When Al2GaSc2Sb5 (#9) is calculated with DFT-PBEsol, the hole mass (harmonic mean over directions) is 0.382 m_e and the energy relative to the Imm2 order is 2.850 meV/atom.

We ran LAK on BaCaHf2O6 (P4/mmm) (on the lattice of BaSrHf2O6) (remark: doubtful) and found that its hole mass (harmonic mean over directions) is 1.323 m_e.

We ran DFT-PBEsol on Cd2MgSe3 (#44) and found that its hole mass (harmonic mean over directions) is 0.293 m_e.

When MoWS2Se2 (#187) is calculated with DFT (r2SCAN), the hole mass (harmonic mean over directions) is 0.715 m_e.

We ran DFT-PBEsol on AlB2PAs2 (#156) and found that its hole mass (harmonic mean over directions) is 0.309 m_e.

When WHfO5 (#31) (-0.5% uniaxial strain along [001]) is calculated with DFT-PBE (remark: doubtful), the hole mass (harmonic mean over directions) is 1.805 m_e.

We ran DFT-PBEsol on PbB2SnO6 (#148) and found that its hole mass (harmonic mean over directions) is 1.719 m_e.

We ran DFT-PBEsol on GeC3O8 (C2) and found that its hole mass (harmonic mean over directions) is 2.059 m_e.